First-principles data

a-InGaZnO₄ cooled at a rate of 3 × 10¹² K/s, Ga atom (bonded to 4 O at 1.80 to 1.88 Å), melt-quench model no. 2, without defects by r2SCAN meta-GGA (remark: such values missed their lab check; a learned potential made the glass) => ⁷¹Ga quadrupolar coupling constant C_Q -14.6 MHz, η_Q 0.49